Simulation summary

According to AMSET (r2SCAN's bands fitted to HSE06's, with spin-orbit coupling), defect chalcopyrite Ga₂ZnTe₄ (temperature: 300, bands: hse06, carriers: electrons, doping: 19) has a Seebeck coefficient with 10¹⁹ electrons per cm³ at 300 K by AMSET of -239 μV/K.

At the AMSET (r2SCAN's bands fitted to HSE06's, with spin-orbit coupling) level, Mg2SiO4 in Fd-3m (temperature: 300, bands: hse06, carriers: electrons, doping: 19) shows a Seebeck coefficient with 10¹⁹ electrons per cm³ at 300 K by AMSET of -160 μV/K, a peak power factor with electrons at 300 K by AMSET of 3.9 μW/(cm K²) and a peak figure of merit with electrons at 300 K for an assumed lattice of 0.11.

At the AMSET (r2SCAN's bands fitted to HSE06's, with spin-orbit coupling) level, tetragonal Be₂GeO₄ in I4̄2d (temperature: 300, bands: hse06, carriers: electrons, doping: 19) shows a Seebeck coefficient with 10¹⁹ electrons per cm³ at 300 K by AMSET of -171 μV/K, a peak power factor with electrons at 300 K by AMSET of 3.7 μW/(cm K²) and a peak figure of merit with electrons at 300 K for an assumed lattice of 0.10.

According to AMSET (r2SCAN's bands fitted to HSE06's, with spin-orbit coupling), InP (temperature: 300, bands: hse06, carriers: electrons, doping: 19) has a Seebeck coefficient with 10¹⁹ electrons per cm³ at 300 K by AMSET of -70 μV/K, a peak power factor with electrons at 300 K by AMSET of 9.3 μW/(cm K²) and a peak figure of merit with electrons at 300 K for an assumed lattice of 0.22.